Within RPBE//rev-vdW-DF2, *CH3C(CH2)CH3 → *CH3C(CH2)CH2 + *H over Mo(110) (remark: not checked against measurements) is found to have a reaction energy (each species adsorbed separately) of -0.74 eV.